DFT results

Crystal  Space group  System  Theory  Remark  Result
As4 Ga4 In1 P1  R3m  -  HSE06  -  theoretical lowest direct bandgap 0.908 eV
Al1 Ga1 Ru2  Fm3̄m  -  r²SCAN  -  D(E) averaged from about 0.2 eV below to about 0.2 eV above E_F 0.798 states/eV per atom; average v_F 5.229 10⁵ m/s; shear modulus (VRH average) 112.6 GPa; E_VRH 289.6 GPa; elastic constant C11 342.0 GPa; elastic constant C12 167.7 GPa
Mg2 Sn1 Te5 Zn2  Imm2  -  MACE-MPA-0 (machine-learned potential)  without LO-TO splitting  highest optical phonon frequency at Γ 246 cm-1
N2 Ta1 Ti1  P31m  -  r²SCAN  -  theoretical energy band gap 0.00 eV
As1 Ga5 P4  R3m  -  r²SCAN+SOC  -  ΔH_f -0.51 eV atom⁻¹
K1 La1 S2  R3̄m  ε_[11̄00] = +1.5%, uniaxial  GGA-PBEsol  -  E(ε) − E(0) 1.349 meV atom⁻¹; tension-positive uniaxial stress 1.030 GPa
Al1 La3 Mg3 Zn2  P6̄2m  -  GGA-PBEsol  -  K_0 48 GPa
P1 Sc2 Se1  R3̄m  -  GGA-PBEsol  -  directionally averaged resistivity–mean free path product 14.98 10⁻¹⁶ Ω m²; in-plane ρλ product 12.76 10⁻¹⁶ Ω m²; ν_VRH 0.228; polycrystalline longitudinal elastic wave velocity v_l 6.418 km/s; polycrystalline transverse sound velocity 3.811 km/s; θ_D^el 471.6 K
Ba1 Mg1 Te2  R3m  -  GGA-PBEsol  -  elastic constant C13 23.71 GPa; elastic constant C33 84.65 GPa; elastic constant C44 22.92 GPa; ν_VRH 0.285; polycrystalline longitudinal elastic wave velocity v_l 3.513 km/s; polycrystalline transverse sound velocity 1.927 km/s
Ag4 Al1  C2/m  -  HSE06  doubtful: it includes the strain energy of another functional's geometry  ΔH_f -0.04 eV atom⁻¹
Al2 S1 Se2  I4₁md  -  GGA-PBEsol  -  elastic constant C13 9.42 GPa; elastic constant C33 44.82 GPa; elastic constant C44 17.48 GPa; ν_VRH 0.302; polycrystalline longitudinal elastic wave velocity v_l 3.839 km/s; polycrystalline transverse sound velocity 2.044 km/s
Mo2VSi6  C222  -  PET-OMat-S (machine-learned potential)  -  cell volume per atom 13.3 Å^3/atom
Bi2 Cs1 Na3 Rb2  R3̄m  -  GGA-PBEsol  -  cell volume per atom 43.8 Å^3/atom
Ga1 Nb1 O4  Cmcm  -  r²SCAN  -  CBM effective mass 0.91 m_0
Ga1 Pb1 Ti2 Zr2  I4mm  -  GGA-PBEsol  -  polycrystalline transverse sound velocity 2.527 km/s; θ_D^el 311.8 K
As1 F2 O6 P1 Ti1  P3m1  -  rVV10  doubtful  CBM effective mass 1.09 m_0
PbB2Se2S2  C2  -  PET-OMAD-S (machine-learned potential)  -  shear modulus (VRH average) 24.64 GPa; E_VRH 62.84 GPa; max. Γ phonon freq. (computed cell) 747.6 cm-1; enthalpy of mixing ΔH_mix from the I422 end members PbB₂Se₄ and PbB₂S₄ 4.711 meV atom⁻¹; ν_VRH 0.275; polycrystalline longitudinal elastic wave velocity v_l 3.859 km/s
Mo1 Zn1  P2₁/m  -  PBEsol+DMFT  -  largest long-lived d-shell local moment in the paramagnetic state 0.085 μ_B; instantaneous d-shell moment (maximum over sites) 1.747 μ_B; mass enhancement factor 1.107
Ni1 Ti2 W1  Fm3̄m  -  HSE06  -  K_0 188 GPa
Ca3 O4 Zn1  Cmmm  ε_[001] = -1.6%, uniaxial  MACE-MPA-0 (machine-learned potential)  -  cell volume per atom 13.1 Å^3/atom
Au1 Ta1  P2₁/m  fixed VAu cell  r²SCAN  doubtful  D(E) averaged from about 0.2 eV below to about 0.2 eV above E_F 0.650 states/eV per atom
Cu1 Ge1 Zn1  F4̄3m  fixed AuZnGe cell  HSE06  -  D(E) averaged from about 0.2 eV below to about 0.2 eV above E_F 0.317 states/eV per atom; average v_F 11.77 10⁵ m/s
O4 Sn1 Zr1  I4̄m2  -  GGA-PBEsol  doubtful  κ_ph ∥ c at 300 K 9.984 W/(m·K)
In4BiSb3  I4mm  at 2 GPa  vdW-DF-cx  -  cell volume per atom 26.9 Å^3/atom